DFT results

Au(111) in contact with Ni₂B(112); r2SCAN+rVV10; interfacial cleavage energy: 3.14 J/m^2; contact angle (CA): 0 °; separation between the metal and substrate slabs: 1.58 Å
B substituting for Si at the Er₃Si₅(11-21)/Si(001) interface, at a coverage of 1.69 × 10¹⁴ atoms cm⁻²; r²SCAN (remark: another sort of site lies lower; a lone dopant may differ; an idealized interface; this method failed its lab check); energy of segregation from the silicon interior to the interface: -0.70 eV; dopant energy at the interface relative to that in bulk Er₃Si₅: -0.01 eV; partitioning energy (bulk Er₃Si₅ minus bulk Si): -0.70 eV; ΔφBn, doped minus clean interface: -0.02 eV